First-principles data

LaRhPt (space group Imma) by PBEsol => N(E) within ~0.2 eV of E_F 0.660 states/eV per atom, polycrystalline shear modulus in the Voigt-Reuss-Hill approximation 59.45 GPa, E_VRH 158.8 GPa, Drude plasma energy ħω_p averaged over directions 3.839 eV, ρ_0λ averaged over transport directions 13.41 10⁻¹⁶ Ω m², VRH Poisson's ratio 0.335
InPbTe (space group R-3m) by TASK => N(E) within ~0.2 eV of E_F 0.142 states/eV per atom
SrCaNi2Zn (space group Imm2), using the SrCaPd2Zn cell parameters by MS-PBEl => N(E) within ~0.2 eV of E_F 0.577 states/eV per atom
ScHfRuCu (space group F-43m) by r2SCAN => N(E) within ~0.2 eV of E_F 0.526 states/eV per atom, average electron speed at the Fermi level 4.982 10⁵ m/s, Drude plasma energy ħω_p averaged over directions 4.670 eV, ρ_0λ averaged over transport directions 12.38 10⁻¹⁶ Ω m²
LaYCo (space group Immm) by PBEsol (remark: doubtful: the average over energy may be far from the value at the Fermi level itself, and can even change the other way) => N(E) within ~0.2 eV of E_F 0.941 states/eV per atom
NiAl (space group P3m1) by PBEsol => N(E) within ~0.2 eV of E_F 0.584 states/eV per atom, Drude plasma energy ħω_p averaged over directions 4.122 eV, unscreened plasma energy in the basal plane 4.133 eV, Drude plasma energy ħω_p along the c axis 4.100 eV, ρ_0λ averaged over transport directions 12.48 10⁻¹⁶ Ω m², ρ_0λ within the basal plane 11.42 10⁻¹⁶ Ω m²
Pd2AgZn (space group Fm-3m), at 4 GPa by PBEsol => N(E) within ~0.2 eV of E_F 0.184 states/eV per atom, average electron speed at the Fermi level 9.663 10⁵ m/s
AgTeF6 (space group Fm-3m), +1.6% (111) biaxial strain by PBEsol+D3 => N(E) within ~0.2 eV of E_F 0.170 states/eV per atom
Al2HfN (space group Immm) by WC => N(E) within ~0.2 eV of E_F 0.244 states/eV per atom, average electron speed at the Fermi level 6.149 10⁵ m/s
VPd2Ni2 (space group C2/m) by HSE06 => N(E) within ~0.2 eV of E_F 0.583 states/eV per atom, polycrystalline shear modulus in the Voigt-Reuss-Hill approximation 49.58 GPa, E_VRH 137.2 GPa, VRH Poisson's ratio 0.384, longitudinal acoustic velocity (polycrystalline average) 5.127 km s⁻¹, transverse elastic wave velocity in the polycrystal 2.228 km s⁻¹
IrNi (space group Pmmn) by HSE06 => N(E) within ~0.2 eV of E_F 0.683 states/eV per atom, average electron speed at the Fermi level 4.409 10⁵ m/s, polycrystalline shear modulus in the Voigt-Reuss-Hill approximation 136.6 GPa, E_VRH 354.3 GPa, VRH Poisson's ratio 0.297, longitudinal acoustic velocity (polycrystalline average) 5.303 km s⁻¹
Cu4SnBi (space group F-43m) by WC => N(E) within ~0.2 eV of E_F 0.332 states/eV per atom
Ta5W (space group P4/mmm) by LDA => N(E) within ~0.2 eV of E_F 1.071 states/eV per atom
Nb3CN2 (space group Amm2) by r2SCAN => N(E) within ~0.2 eV of E_F 0.234 states/eV per atom, Drude plasma energy ħω_p averaged over directions 3.494 eV, ρ_0λ averaged over transport directions 20.86 10⁻¹⁶ Ω m²
Pb2HgSnTe4 (space group P4mm) by vdW-DF3-opt2 => N(E) within ~0.2 eV of E_F 0.341 states/eV per atom
CuInSn (space group P42/mmc) by PBEsol => N(E) within ~0.2 eV of E_F 0.346 states/eV per atom, Drude plasma energy ħω_p averaged over directions 7.641 eV, unscreened plasma energy in the basal plane 7.758 eV, Drude plasma energy ħω_p along the c axis 7.403 eV, ρ_0λ averaged over transport directions 9.983 10⁻¹⁶ Ω m², ρ_0λ within the basal plane 9.693 10⁻¹⁶ Ω m²
MoV3C4 (space group Pmm2) by r2SCAN => N(E) within ~0.2 eV of E_F 0.688 states/eV per atom
WZn7 (space group Fm-3m) by PBEsol => N(E) within ~0.2 eV of E_F 0.264 states/eV per atom, polycrystalline shear modulus in the Voigt-Reuss-Hill approximation 54.38 GPa, E_VRH 142.6 GPa, single-crystal elastic constant C11 169.5 GPa, single-crystal elastic constant C12 104.3 GPa, single-crystal elastic constant C44 76.63 GPa
CaAuLi (space group Imm2), at 1.5 GPa by HSE06 => N(E) within ~0.2 eV of E_F 0.387 states/eV per atom
MoTeS4 (space group P2/m) by OFR2 => N(E) within ~0.2 eV of E_F 0.234 states/eV per atom, spin polarization near the Fermi level 99.02 %, largest local spin magnetic moment μ_spin 1.810 Bohr magnetons
Nb3VZn2C2 (space group P3m1) by r2SCAN => N(E) within ~0.2 eV of E_F 0.418 states/eV per atom
LuMn2O6 (space group P-31m) by BLYP => N(E) within ~0.2 eV of E_F 0.490 states/eV per atom, spin polarization near the Fermi level 100 %, largest local spin magnetic moment μ_spin 2.355 Bohr magnetons
Ti2Ge (space group P4/nmm) by LDA => N(E) within ~0.2 eV of E_F 0.843 states/eV per atom
AgGeP2 (space group I-42d) by r2SCAN => N(E) within ~0.2 eV of E_F 0.520 states/eV per atom
VSn2S3Se3 (space group R3), +1.2% (0001) biaxial strain by HSE06+D3(BJ) => N(E) within ~0.2 eV of E_F 0.221 states/eV per atom, energy relative to the unstrained structure 2.987 meV per atom, mean in-plane stress (negative in compression) 1.838 GPa
ZrGa2 (space group P6/mmm), +3% shear deformation between [0001] and [11-20] by HSE06 => N(E) within ~0.2 eV of E_F 0.163 states/eV per atom, energy relative to the unstrained structure 4.205 meV per atom, shearing stress 2.527 GPa
Nb2H (space group C222) by r2SCAN => N(E) within ~0.2 eV of E_F 0.570 states/eV per atom, average electron speed at the Fermi level 5.009 10⁵ m/s, Drude plasma energy ħω_p averaged over directions 6.001 eV, ρ_0λ averaged over transport directions 8.652 10⁻¹⁶ Ω m²
TiNbNi2Zn2 (space group P-3m1), at 10 GPa by r²SCAN+SOC => N(E) within ~0.2 eV of E_F 0.381 states/eV per atom
Cu2SnTe3 (space group Imm2), under biaxial strain of +1.6% in the (001) plane, other dimensions fixed by r²SCAN-L => N(E) within ~0.2 eV of E_F 0.126 states/eV per atom
In8SnPb (space group C2/m), -2.4% (010) biaxial strain by HSE12s => N(E) within ~0.2 eV of E_F 0.419 states/eV per atom, mean in-plane stress (negative in compression) -0.543 GPa
La2Ni3Sn (space group P-6m2) by r²SCAN+SOC => N(E) within ~0.2 eV of E_F 0.765 states/eV per atom
Na2PdO2 (space group R-3m) by LDA => N(E) within ~0.2 eV of E_F 0.604 states/eV per atom